O vacancy with added Cl near the amorphous Al₂O₃/amorphous SiO₂ interface, distance from interface 1 into the amorphous Al₂O₃: 1.2 Å / HSE06 hybrid DFT (remark: one site in one model; a nearby site is lower; a lower state of another sort isn't counted; includes a wider rearrangement of the stack; a lower structure may be missing; not checked against measurements) / ΔE_pass relative to Cl₂ molecules, EF at mid-gap of a-Al₂O₃ (negative = exothermic) -1.71 eV / ΔE_pass for HCl → passivated defect + 1/2 H₂, EF at midgap of a-Al₂O₃ (negative = exothermic) -0.73 eV
nitrogen vacancy with an added chlorine atom near the interface of SiO₂ deposited on the polar faces of GaN, 1.3 Å into the GaN from its (0001) gallium-face interface with SiO₂ (interface 1) / HISS (remark: one site in one model; the defect moves or rebonds away from this site; includes a wider rearrangement of the stack; a lower state of another sort isn't counted; its rebonding leaves an atom further out short of a bond; not checked against measurements) / E_pass (vs. Cl₂ molecules, EF at GaN midgap, exothermic if negative) -1.01 eV / ΔEr of passivation by HCl releasing 1/2 H₂ (ΔEr < 0 exothermic), EF = midgap of GaN 0.01 eV